Relaxed structures from a DFT study of W at the Σ9 (114)[1-10] symmetric tilt grain boundary in fcc Ir

They can include metastable forms and reference structures, such as a clean host or a free molecule. Learned potentials proposed many of the starting structures, and made any amorphous part.

A periodic cell (Ir199W), relaxed in r2SCAN with the first 36 atoms held:
200
Lattice="10.8752 0 0 5.4376 11.5349 0 0 0 23.2829" pbc="T T T"
Ir 4.758 9.458 0.509
Ir 7.477 9.458 0.509
Ir 10.196 9.458 0.509
Ir 12.914 9.458 0.509
Ir 3.399 4.571 0.567
Ir 6.117 4.571 0.567
Ir 8.836 4.571 0.567
Ir 11.555 4.571 0.567
Ir 0.68 0.226 0.78
Ir 3.399 0.226 0.78
Ir 6.117 0.226 0.78
Ir 8.836 0.226 0.78
Ir 6.117 7.232 1.702
Ir 8.836 7.232 1.702
Ir 11.555 7.232 1.702
Ir 14.274 7.232 1.702
Ir 2.039 2.496 1.785
Ir 4.758 2.496 1.785
Ir 7.477 2.496 1.785
Ir 10.196 2.496 1.785
Ir 4.758 4.405 21.476
Ir 7.477 4.405 21.476
Ir 10.196 4.405 21.476
Ir 12.914 4.405 21.476
Ir 6.117 8.802 21.663
Ir 8.836 8.802 21.663
Ir 11.555 8.802 21.663
Ir 14.274 8.802 21.663
Ir 2.039 1.825 22.407
Ir 4.758 1.825 22.407
Ir 7.477 1.825 22.407
Ir 10.196 1.825 22.407
Ir 4.758 6.691 22.827
Ir 7.477 6.691 22.827
Ir 10.196 6.691 22.827
Ir 12.914 6.691 22.827
Ir 6.118 9.694 2.724
Ir 8.838 9.692 2.725
Ir 11.556 9.691 2.725
Ir 14.273 9.692 2.725
Ir 4.759 5.177 2.875
Ir 7.478 5.178 2.875
Ir 10.196 5.18 2.877
Ir 12.915 5.181 2.877
Ir 0.68 0.714 3.385
Ir 3.399 0.711 3.389
Ir 6.117 0.713 3.39
Ir 8.835 0.711 3.39
Ir 4.757 7.763 3.96
Ir 7.478 7.763 3.959
Ir 10.198 7.759 3.96
Ir 12.913 7.758 3.959
Ir 3.401 3.261 4.179
Ir 6.119 3.264 4.186
Ir 8.836 3.261 4.179
Ir 11.557 3.265 4.182
Ir 7.477 10.376 4.895
Ir 10.198 10.372 4.899
Ir 12.915 10.373 4.899
Ir 15.634 10.376 4.895
Ir 3.4 5.826 5.192
Ir 6.118 5.826 5.192
Ir 8.836 5.826 5.192
Ir 11.556 5.824 5.204
Ir 2.039 1.359 5.626
Ir 4.761 1.356 5.636
Ir 7.478 1.356 5.636
Ir 10.199 1.359 5.626
Ir 6.119 8.434 6.205
Ir 8.829 8.43 6.191
Ir 11.556 8.435 6.21
Ir 14.283 8.431 6.191
Ir 2.044 3.882 6.458
Ir 4.759 3.881 6.465
Ir 7.476 3.881 6.465
Ir 10.191 3.882 6.458
Ir 6.119 10.965 7.156
Ir 8.842 10.966 7.16
Ir 11.557 10.956 7.161
Ir 14.271 10.967 7.16
Ir 4.758 6.508 7.473
Ir 7.479 6.508 7.473
Ir 10.202 6.508 7.48
Ir 12.91 6.509 7.481
Ir 6.118 1.924 7.937
Ir 11.555 1.935 7.92
Ir 3.388 1.963 7.902
Ir 8.848 1.963 7.902
Ir 4.756 9.039 8.509
Ir 7.481 9.039 8.509
Ir 10.206 9.045 8.534
Ir 12.906 9.046 8.533
Ir 11.555 4.534 8.625
Ir 3.399 4.571 8.64
Ir 6.118 4.561 8.64
Ir 8.836 4.571 8.64
Ir 4.782 0.049 9.506
Ir 7.459 0.048 9.509
Ir 2.051 0.066 9.472
Ir 10.19 0.065 9.472
Ir 3.402 7.09 9.776
Ir 6.118 7.099 9.786
Ir 8.835 7.091 9.776
Ir 11.556 7.107 9.79
Ir 2.039 2.735 10.032
Ir 4.756 2.733 10.034
Ir 7.48 2.733 10.034
Ir 10.197 2.735 10.032
Ir 6.12 9.63 10.792
Ir 8.828 9.636 10.783
W 11.557 9.563 10.843
Ir 14.287 9.635 10.783
Ir 3.395 4.882 11.197
Ir 6.118 4.876 11.195
Ir 8.841 4.882 11.197
Ir 11.556 4.888 11.193
Ir 10.2 7.132 12.127
Ir 12.911 7.133 12.126
Ir 6.118 2.041 12.155
Ir 3.4 2.066 12.153
Ir 8.835 2.066 12.153
Ir 11.555 2.064 12.153
Ir 4.76 7.053 12.163
Ir 7.476 7.054 12.162
Ir 7.476 11.299 12.389
Ir 10.191 11.272 12.384
Ir 12.925 11.271 12.385
Ir 15.638 11.299 12.388
Ir 2.037 4.291 13.334
Ir 4.758 4.3 13.336
Ir 7.48 4.3 13.336
Ir 10.2 4.291 13.334
Ir 6.118 9.068 13.479
Ir 8.833 9.059 13.5
Ir 11.556 9.112 13.468
Ir 14.279 9.059 13.501
Ir 2.04 1.839 14.365
Ir 4.759 1.848 14.369
Ir 7.475 1.848 14.369
Ir 10.194 1.839 14.365
Ir 3.393 6.364 14.481
Ir 6.118 6.361 14.489
Ir 8.843 6.364 14.481
Ir 11.556 6.362 14.474
Ir 7.479 10.842 15.035
Ir 10.197 10.844 15.046
Ir 12.915 10.844 15.046
Ir 15.632 10.841 15.034
Ir 3.397 3.774 15.595
Ir 6.117 3.782 15.599
Ir 8.837 3.774 15.595
Ir 11.555 3.773 15.596
Ir 4.758 8.271 15.82
Ir 7.477 8.271 15.819
Ir 10.193 8.265 15.828
Ir 12.917 8.265 15.828
Ir 0.68 1.171 16.54
Ir 3.398 1.167 16.538
Ir 6.118 1.165 16.537
Ir 8.837 1.167 16.538
Ir 4.757 5.702 16.826
Ir 7.478 5.703 16.825
Ir 10.197 5.705 16.822
Ir 12.913 5.705 16.822
Ir 6.118 10.174 17.268
Ir 8.836 10.172 17.271
Ir 11.556 10.171 17.274
Ir 14.276 10.172 17.271
Ir 2.039 3.103 17.855
Ir 4.758 3.102 17.854
Ir 7.478 3.102 17.854
Ir 10.196 3.103 17.855
Ir 6.117 7.642 18.099
Ir 8.834 7.64 18.101
Ir 11.555 7.642 18.102
Ir 14.275 7.641 18.102
Ir 2.039 0.568 18.782
Ir 4.758 0.568 18.783
Ir 7.477 0.568 18.783
Ir 10.196 0.568 18.782
Ir 3.398 5.025 19.12
Ir 6.118 5.027 19.116
Ir 8.837 5.025 19.12
Ir 11.555 5.026 19.119
Ir 4.758 9.581 19.544
Ir 7.476 9.581 19.544
Ir 10.196 9.581 19.545
Ir 12.915 9.581 19.545
Ir 3.398 2.495 20.16
Ir 6.117 2.496 20.16
Ir 8.836 2.494 20.16
Ir 11.555 2.494 20.16
Ir 4.758 6.957 20.278
Ir 7.476 6.957 20.279
Ir 10.195 6.955 20.28
Ir 12.914 6.955 20.28
Ir 6.117 11.438 21.085
Ir 8.836 11.438 21.084
Ir 11.555 11.438 21.083
Ir 14.274 11.437 21.084

A periodic cell (Ir199W), relaxed in r2SCAN with the first 36 atoms held:
200
Lattice="10.8752 0 0 5.4376 11.5349 0 0 0 23.2829" pbc="T T T"
Ir 4.758 9.458 0.509
Ir 7.477 9.458 0.509
Ir 10.196 9.458 0.509
Ir 12.914 9.458 0.509
Ir 3.399 4.571 0.567
Ir 6.117 4.571 0.567
Ir 8.836 4.571 0.567
Ir 11.555 4.571 0.567
Ir 0.68 0.226 0.78
Ir 3.399 0.226 0.78
Ir 6.117 0.226 0.78
Ir 8.836 0.226 0.78
Ir 6.117 7.232 1.702
Ir 8.836 7.232 1.702
Ir 11.555 7.232 1.702
Ir 14.274 7.232 1.702
Ir 2.039 2.496 1.785
Ir 4.758 2.496 1.785
Ir 7.477 2.496 1.785
Ir 10.196 2.496 1.785
Ir 4.758 4.405 21.476
Ir 7.477 4.405 21.476
Ir 10.196 4.405 21.476
Ir 12.914 4.405 21.476
Ir 6.117 8.802 21.663
Ir 8.836 8.802 21.663
Ir 11.555 8.802 21.663
Ir 14.274 8.802 21.663
Ir 2.039 1.825 22.407
Ir 4.758 1.825 22.407
Ir 7.477 1.825 22.407
Ir 10.196 1.825 22.407
Ir 4.758 6.691 22.827
Ir 7.477 6.691 22.827
Ir 10.196 6.691 22.827
Ir 12.914 6.691 22.827
Ir 6.121 9.698 2.722
Ir 8.834 9.698 2.722
Ir 11.555 9.7 2.719
Ir 14.276 9.7 2.719
Ir 4.757 5.187 2.879
Ir 7.478 5.19 2.881
Ir 10.198 5.187 2.879
Ir 12.915 5.189 2.879
Ir 0.679 0.719 3.393
Ir 3.398 0.719 3.393
Ir 6.118 0.722 3.386
Ir 8.834 0.721 3.386
Ir 4.762 7.775 3.96
Ir 7.477 7.771 3.967
Ir 10.193 7.775 3.96
Ir 12.915 7.772 3.957
Ir 3.399 3.271 4.184
Ir 6.12 3.271 4.177
Ir 8.837 3.271 4.178
Ir 11.557 3.271 4.184
Ir 7.478 10.388 4.902
Ir 10.205 10.38 4.871
Ir 12.915 10.382 4.889
Ir 15.626 10.38 4.871
Ir 3.398 5.847 5.198
Ir 6.116 5.843 5.198
Ir 8.839 5.843 5.198
Ir 11.557 5.847 5.198
Ir 2.041 1.376 5.627
Ir 4.754 1.365 5.635
Ir 7.479 1.368 5.63
Ir 10.203 1.365 5.635
Ir 6.12 8.457 6.216
Ir 8.836 8.457 6.215
Ir 11.554 8.45 6.205
Ir 14.277 8.45 6.205
Ir 4.764 3.912 6.449
Ir 10.189 3.912 6.449
Ir 2.039 3.896 6.461
Ir 7.477 3.895 6.457
Ir 11.55 10.979 7.135
Ir 14.282 10.979 7.135
Ir 6.138 10.976 7.193
Ir 8.818 10.977 7.192
Ir 4.763 6.531 7.486
Ir 7.478 6.51 7.473
Ir 10.192 6.531 7.486
Ir 12.916 6.526 7.484
Ir 3.395 1.96 7.912
Ir 6.115 1.959 7.907
Ir 8.84 1.959 7.907
Ir 11.559 1.959 7.912
Ir 4.752 9.044 8.518
Ir 10.203 9.043 8.517
Ir 7.478 9.06 8.533
Ir 12.915 9.056 8.518
Ir 3.401 4.585 8.627
Ir 6.117 4.581 8.632
Ir 8.838 4.581 8.632
Ir 11.554 4.585 8.627
W 2.041 0.113 9.508
Ir 4.729 0.084 9.452
Ir 7.48 0.101 9.456
Ir 10.23 0.084 9.453
Ir 3.398 7.13 9.827
Ir 6.116 7.113 9.818
Ir 8.84 7.113 9.818
Ir 11.558 7.13 9.826
Ir 4.76 2.744 10.025
Ir 7.477 2.74 10.019
Ir 10.195 2.744 10.025
Ir 2.039 2.767 10.023
Ir 6.101 9.671 10.774
Ir 8.857 9.672 10.773
Ir 11.565 9.697 10.769
Ir 14.268 9.697 10.769
Ir 3.401 4.862 11.183
Ir 6.118 4.851 11.186
Ir 8.838 4.852 11.186
Ir 11.554 4.863 11.183
Ir 3.394 2.01 12.126
Ir 11.56 2.01 12.126
Ir 6.118 2.072 12.146
Ir 8.836 2.072 12.146
Ir 4.761 6.973 12.208
Ir 7.477 7.006 12.184
Ir 10.194 6.974 12.209
Ir 12.915 6.981 12.203
Ir 7.479 11.253 12.393
Ir 10.206 11.286 12.427
Ir 12.917 11.3 12.418
Ir 15.627 11.286 12.427
Ir 2.04 4.297 13.331
Ir 4.757 4.293 13.336
Ir 7.478 4.296 13.339
Ir 10.198 4.293 13.336
Ir 11.555 9.041 13.441
Ir 14.276 9.041 13.441
Ir 6.119 9.043 13.456
Ir 8.837 9.043 13.456
Ir 2.039 1.832 14.349
Ir 4.755 1.834 14.355
Ir 7.476 1.833 14.358
Ir 10.198 1.834 14.355
Ir 3.398 6.341 14.517
Ir 6.119 6.342 14.515
Ir 8.836 6.341 14.515
Ir 11.557 6.34 14.517
Ir 10.196 10.816 15.033
Ir 12.915 10.818 15.032
Ir 15.635 10.816 15.034
Ir 7.478 10.82 15.063
Ir 3.397 3.76 15.594
Ir 6.117 3.761 15.597
Ir 8.836 3.762 15.597
Ir 11.556 3.76 15.594
Ir 4.757 8.258 15.821
Ir 7.477 8.255 15.823
Ir 10.197 8.258 15.822
Ir 12.915 8.261 15.822
Ir 0.681 1.153 16.527
Ir 3.397 1.153 16.527
Ir 6.116 1.156 16.529
Ir 8.838 1.156 16.53
Ir 4.758 5.689 16.839
Ir 7.477 5.69 16.84
Ir 10.197 5.689 16.839
Ir 12.915 5.688 16.839
Ir 6.116 10.162 17.272
Ir 8.839 10.163 17.272
Ir 11.557 10.164 17.266
Ir 14.273 10.164 17.266
Ir 2.039 3.092 17.85
Ir 4.758 3.092 17.851
Ir 7.477 3.093 17.851
Ir 10.195 3.092 17.851
Ir 6.116 7.633 18.101
Ir 8.837 7.634 18.101
Ir 11.555 7.634 18.101
Ir 14.273 7.634 18.1
Ir 2.039 0.563 18.78
Ir 4.758 0.562 18.78
Ir 7.476 0.561 18.777
Ir 10.195 0.562 18.78
Ir 3.399 5.014 19.127
Ir 6.117 5.014 19.128
Ir 8.836 5.014 19.129
Ir 11.555 5.014 19.127
Ir 4.758 9.576 19.543
Ir 7.477 9.577 19.546
Ir 10.196 9.576 19.543
Ir 12.915 9.577 19.546
Ir 3.398 2.489 20.159
Ir 6.116 2.489 20.159
Ir 8.835 2.489 20.159
Ir 11.554 2.489 20.159
Ir 4.757 6.952 20.278
Ir 7.476 6.952 20.279
Ir 10.195 6.952 20.279
Ir 12.914 6.954 20.279
Ir 6.117 11.437 21.082
Ir 8.836 11.437 21.082
Ir 11.554 11.436 21.083
Ir 14.274 11.436 21.083

A periodic cell (Ir199W), relaxed in r2SCAN with the first 36 atoms held:
200
Lattice="10.8752 0 0 5.4376 11.5349 0 0 0 23.2829" pbc="T T T"
Ir 4.758 9.458 0.509
Ir 7.477 9.458 0.509
Ir 10.196 9.458 0.509
Ir 12.914 9.458 0.509
Ir 3.399 4.571 0.567
Ir 6.117 4.571 0.567
Ir 8.836 4.571 0.567
Ir 11.555 4.571 0.567
Ir 0.68 0.226 0.78
Ir 3.399 0.226 0.78
Ir 6.117 0.226 0.78
Ir 8.836 0.226 0.78
Ir 6.117 7.232 1.702
Ir 8.836 7.232 1.702
Ir 11.555 7.232 1.702
Ir 14.274 7.232 1.702
Ir 2.039 2.496 1.785
Ir 4.758 2.496 1.785
Ir 7.477 2.496 1.785
Ir 10.196 2.496 1.785
Ir 4.758 4.405 21.476
Ir 7.477 4.405 21.476
Ir 10.196 4.405 21.476
Ir 12.914 4.405 21.476
Ir 6.117 8.802 21.663
Ir 8.836 8.802 21.663
Ir 11.555 8.802 21.663
Ir 14.274 8.802 21.663
Ir 2.039 1.825 22.407
Ir 4.758 1.825 22.407
Ir 7.477 1.825 22.407
Ir 10.196 1.825 22.407
Ir 4.758 6.691 22.827
Ir 7.477 6.691 22.827
Ir 10.196 6.691 22.827
Ir 12.914 6.691 22.827
Ir 6.118 9.693 2.722
Ir 8.838 9.693 2.722
Ir 11.556 9.693 2.722
Ir 14.275 9.693 2.722
Ir 4.76 5.186 2.881
Ir 7.478 5.187 2.882
Ir 10.196 5.186 2.88
Ir 12.915 5.187 2.882
Ir 0.679 0.716 3.386
Ir 3.399 0.716 3.386
Ir 6.117 0.716 3.385
Ir 8.835 0.716 3.385
Ir 4.759 7.764 3.959
Ir 7.478 7.766 3.965
Ir 10.196 7.764 3.959
Ir 12.915 7.764 3.959
Ir 3.4 3.268 4.179
Ir 6.119 3.268 4.181
Ir 8.838 3.268 4.181
Ir 11.557 3.268 4.179
Ir 7.478 10.379 4.889
Ir 10.196 10.377 4.889
Ir 12.915 10.377 4.89
Ir 15.634 10.377 4.889
Ir 3.399 5.837 5.203
Ir 6.118 5.836 5.204
Ir 8.837 5.835 5.203
Ir 11.556 5.837 5.203
Ir 2.041 1.366 5.624
Ir 4.76 1.364 5.624
Ir 7.479 1.365 5.623
Ir 10.198 1.364 5.624
Ir 6.118 8.439 6.207
Ir 8.838 8.439 6.208
Ir 11.558 8.439 6.208
Ir 14.273 8.439 6.208
Ir 2.039 3.889 6.459
Ir 4.758 3.889 6.458
Ir 7.477 3.89 6.461
Ir 10.196 3.889 6.458
Ir 6.121 10.97 7.141
Ir 8.836 10.97 7.14
Ir 11.553 10.965 7.141
Ir 14.28 10.965 7.14
Ir 4.757 6.513 7.487
Ir 7.478 6.515 7.489
Ir 10.199 6.513 7.486
Ir 12.915 6.518 7.491
Ir 6.12 1.949 7.91
Ir 8.834 1.949 7.91
Ir 3.4 1.951 7.907
Ir 11.555 1.951 7.907
Ir 4.765 9.038 8.499
Ir 7.478 9.041 8.517
Ir 10.19 9.037 8.499
Ir 12.915 9.049 8.523
Ir 3.398 4.57 8.635
Ir 6.117 4.571 8.636
Ir 8.838 4.571 8.636
Ir 11.555 4.569 8.635
Ir 4.758 0.087 9.44
Ir 7.48 0.092 9.442
Ir 10.202 0.087 9.44
Ir 2.042 0.083 9.456
Ir 3.393 7.12 9.821
Ir 6.117 7.122 9.822
Ir 8.839 7.122 9.822
Ir 11.562 7.119 9.821
Ir 2.04 2.73 10.026
Ir 4.76 2.733 10.029
Ir 7.477 2.735 10.03
Ir 10.195 2.732 10.029
Ir 6.117 9.686 10.77
Ir 8.841 9.686 10.771
Ir 11.555 9.686 10.781
Ir 14.278 9.686 10.782
Ir 3.402 4.853 11.185
Ir 6.12 4.856 11.185
Ir 8.835 4.855 11.185
Ir 11.554 4.853 11.185
Ir 6.125 2.017 12.144
Ir 8.83 2.019 12.144
Ir 3.403 2.074 12.153
Ir 11.551 2.073 12.153
Ir 4.756 6.987 12.197
Ir 7.478 6.983 12.199
Ir 10.199 6.987 12.196
Ir 12.915 6.975 12.207
Ir 7.479 11.304 12.414
Ir 10.211 11.296 12.397
W 12.917 11.252 12.42
Ir 15.622 11.297 12.396
Ir 2.04 4.304 13.34
Ir 4.756 4.324 13.345
Ir 7.478 4.299 13.334
Ir 10.2 4.325 13.346
Ir 6.122 9.042 13.449
Ir 8.834 9.041 13.449
Ir 11.542 9.046 13.438
Ir 14.289 9.045 13.437
Ir 2.039 1.842 14.359
Ir 4.761 1.853 14.361
Ir 7.476 1.853 14.373
Ir 10.193 1.853 14.361
Ir 3.397 6.349 14.526
Ir 11.558 6.349 14.525
Ir 6.119 6.356 14.521
Ir 8.836 6.356 14.52
Ir 7.478 10.822 15.023
Ir 10.201 10.828 15.026
Ir 12.916 10.84 15.006
Ir 15.63 10.828 15.026
Ir 3.398 3.77 15.6
Ir 6.115 3.782 15.598
Ir 8.839 3.782 15.598
Ir 11.555 3.77 15.599
Ir 4.755 8.271 15.827
Ir 7.477 8.27 15.825
Ir 10.199 8.271 15.827
Ir 12.915 8.274 15.818
Ir 0.677 1.159 16.529
Ir 3.401 1.159 16.529
Ir 6.121 1.157 16.528
Ir 8.833 1.157 16.527
Ir 4.758 5.699 16.845
Ir 7.477 5.701 16.843
Ir 10.197 5.698 16.845
Ir 12.915 5.695 16.846
Ir 6.118 10.172 17.264
Ir 8.837 10.172 17.264
Ir 11.548 10.168 17.277
Ir 14.282 10.169 17.278
Ir 2.039 3.095 17.851
Ir 4.758 3.095 17.851
Ir 7.477 3.096 17.85
Ir 10.196 3.095 17.852
Ir 6.118 7.644 18.105
Ir 8.835 7.643 18.105
Ir 11.556 7.642 18.1
Ir 14.272 7.642 18.101
Ir 2.039 0.567 18.778
Ir 4.758 0.565 18.778
Ir 7.476 0.564 18.779
Ir 10.195 0.565 18.778
Ir 3.399 5.016 19.13
Ir 6.118 5.017 19.128
Ir 8.837 5.016 19.128
Ir 11.555 5.016 19.13
Ir 4.761 9.58 19.547
Ir 7.477 9.582 19.544
Ir 10.194 9.58 19.547
Ir 12.915 9.581 19.546
Ir 3.398 2.49 20.16
Ir 6.117 2.491 20.16
Ir 8.836 2.491 20.159
Ir 11.554 2.49 20.16
Ir 4.756 6.954 20.279
Ir 7.476 6.953 20.279
Ir 10.196 6.954 20.279
Ir 12.914 6.954 20.279
Ir 6.118 11.439 21.087
Ir 8.835 11.439 21.086
Ir 11.555 11.438 21.081
Ir 14.274 11.438 21.082

A periodic cell (Ir199W), relaxed in r2SCAN with the first 36 atoms held:
200
Lattice="10.8752 0 0 5.4376 11.5349 0 0 0 23.2829" pbc="T T T"
Ir 4.758 9.458 0.509
Ir 7.477 9.458 0.509
Ir 10.196 9.458 0.509
Ir 12.914 9.458 0.509
Ir 3.399 4.571 0.567
Ir 6.117 4.571 0.567
Ir 8.836 4.571 0.567
Ir 11.555 4.571 0.567
Ir 0.68 0.226 0.78
Ir 3.399 0.226 0.78
Ir 6.117 0.226 0.78
Ir 8.836 0.226 0.78
Ir 6.117 7.232 1.702
Ir 8.836 7.232 1.702
Ir 11.555 7.232 1.702
Ir 14.274 7.232 1.702
Ir 2.039 2.496 1.785
Ir 4.758 2.496 1.785
Ir 7.477 2.496 1.785
Ir 10.196 2.496 1.785
Ir 4.758 4.405 21.476
Ir 7.477 4.405 21.476
Ir 10.196 4.405 21.476
Ir 12.914 4.405 21.476
Ir 6.117 8.802 21.663
Ir 8.836 8.802 21.663
Ir 11.555 8.802 21.663
Ir 14.274 8.802 21.663
Ir 2.039 1.825 22.407
Ir 4.758 1.825 22.407
Ir 7.477 1.825 22.407
Ir 10.196 1.825 22.407
Ir 4.758 6.691 22.827
Ir 7.477 6.691 22.827
Ir 10.196 6.691 22.827
Ir 12.914 6.691 22.827
Ir 6.12 9.697 2.723
Ir 8.835 9.697 2.723
Ir 11.556 9.691 2.726
Ir 14.275 9.691 2.726
Ir 4.758 5.188 2.88
Ir 7.478 5.189 2.879
Ir 10.198 5.188 2.879
Ir 12.916 5.186 2.888
Ir 0.681 0.715 3.382
Ir 3.396 0.715 3.382
Ir 6.117 0.715 3.389
Ir 8.836 0.715 3.389
Ir 4.766 7.761 3.946
Ir 10.19 7.761 3.946
Ir 7.478 7.764 3.958
Ir 12.915 7.768 3.966
Ir 3.402 3.269 4.177
Ir 6.12 3.273 4.176
Ir 8.836 3.273 4.177
Ir 11.554 3.269 4.177
Ir 7.478 10.38 4.896
Ir 10.201 10.383 4.896
Ir 12.916 10.382 4.892
Ir 15.63 10.383 4.896
Ir 3.396 5.842 5.21
Ir 6.117 5.842 5.205
Ir 8.839 5.842 5.205
Ir 11.559 5.842 5.21
Ir 2.041 1.36 5.622
Ir 4.753 1.385 5.604
Ir 7.479 1.365 5.625
Ir 10.205 1.385 5.604
Ir 6.116 8.447 6.207
Ir 8.84 8.447 6.207
Ir 11.564 8.45 6.221
Ir 14.266 8.451 6.221
Ir 2.039 3.872 6.453
Ir 4.759 3.895 6.46
Ir 7.477 3.891 6.461
Ir 10.195 3.895 6.459
Ir 6.116 10.97 7.14
Ir 8.842 10.971 7.14
Ir 11.568 10.96 7.162
Ir 14.265 10.961 7.161
Ir 4.761 6.522 7.483
Ir 7.478 6.532 7.491
Ir 10.196 6.522 7.483
Ir 12.916 6.546 7.51
Ir 3.405 1.948 7.904
Ir 11.55 1.947 7.904
Ir 6.121 1.952 7.905
Ir 8.834 1.952 7.905
Ir 4.736 9.049 8.518
Ir 7.478 9.046 8.518
Ir 10.22 9.049 8.518
W 12.916 9.02 8.548
Ir 3.398 4.575 8.628
Ir 6.116 4.587 8.633
Ir 8.838 4.587 8.634
Ir 11.557 4.575 8.628
Ir 2.043 0.083 9.437
Ir 4.767 0.092 9.452
Ir 7.481 0.064 9.458
Ir 10.193 0.093 9.452
Ir 3.42 7.103 9.812
Ir 6.122 7.132 9.825
Ir 8.835 7.131 9.825
Ir 11.537 7.103 9.812
Ir 2.04 2.732 10.014
Ir 4.763 2.737 10.019
Ir 10.191 2.737 10.019
Ir 7.478 2.754 10.025
Ir 6.12 9.7 10.77
Ir 8.84 9.7 10.77
Ir 11.549 9.656 10.781
Ir 14.286 9.656 10.782
Ir 3.393 4.829 11.191
Ir 11.563 4.829 11.191
Ir 6.117 4.855 11.186
Ir 8.839 4.856 11.186
Ir 3.399 2.091 12.149
Ir 6.12 2.077 12.149
Ir 8.834 2.077 12.148
Ir 11.555 2.092 12.149
Ir 4.755 6.984 12.192
Ir 7.478 6.982 12.201
Ir 10.2 6.984 12.191
Ir 12.915 6.97 12.196
Ir 7.479 11.315 12.417
Ir 10.192 11.325 12.416
Ir 12.917 11.297 12.396
Ir 15.642 11.325 12.416
Ir 4.76 4.309 13.346
Ir 7.478 4.307 13.344
Ir 10.196 4.309 13.346
Ir 2.04 4.309 13.352
Ir 6.117 9.051 13.435
Ir 8.839 9.05 13.435
Ir 11.562 9.046 13.454
Ir 14.27 9.045 13.454
Ir 2.039 1.84 14.361
Ir 4.759 1.841 14.361
Ir 7.477 1.842 14.363
Ir 10.195 1.841 14.36
Ir 3.401 6.358 14.515
Ir 6.12 6.353 14.519
Ir 8.836 6.353 14.519
Ir 11.555 6.358 14.516
Ir 7.478 10.822 15.026
Ir 10.198 10.824 15.028
Ir 12.915 10.824 15.028
Ir 15.633 10.824 15.028
Ir 3.399 3.767 15.602
Ir 6.117 3.766 15.601
Ir 8.836 3.766 15.601
Ir 11.555 3.767 15.602
Ir 4.759 8.268 15.822
Ir 7.477 8.268 15.822
Ir 10.196 8.268 15.821
Ir 12.915 8.265 15.831
Ir 0.679 1.159 16.532
Ir 3.399 1.159 16.531
Ir 6.118 1.159 16.533
Ir 8.836 1.159 16.533
Ir 4.759 5.696 16.84
Ir 7.477 5.696 16.841
Ir 10.196 5.696 16.84
Ir 12.915 5.696 16.842
Ir 6.119 10.17 17.264
Ir 8.837 10.17 17.264
Ir 11.556 10.17 17.266
Ir 14.275 10.17 17.267
Ir 2.039 3.096 17.853
Ir 4.758 3.095 17.854
Ir 7.477 3.095 17.854
Ir 10.196 3.095 17.854
Ir 6.117 7.641 18.1
Ir 8.836 7.641 18.1
Ir 11.554 7.641 18.102
Ir 14.274 7.641 18.102
Ir 2.039 0.565 18.779
Ir 4.758 0.565 18.78
Ir 7.477 0.564 18.78
Ir 10.196 0.565 18.78
Ir 3.399 5.017 19.128
Ir 6.118 5.017 19.128
Ir 8.836 5.017 19.129
Ir 11.555 5.017 19.128
Ir 4.758 9.579 19.544
Ir 7.477 9.579 19.544
Ir 10.196 9.579 19.544
Ir 12.915 9.579 19.545
Ir 3.397 2.491 20.16
Ir 6.117 2.49 20.161
Ir 8.835 2.49 20.161
Ir 11.555 2.491 20.16
Ir 4.758 6.955 20.278
Ir 7.476 6.956 20.277
Ir 10.194 6.955 20.278
Ir 12.914 6.955 20.278
Ir 6.117 11.437 21.081
Ir 8.836 11.437 21.081
Ir 11.555 11.437 21.081
Ir 14.274 11.437 21.082
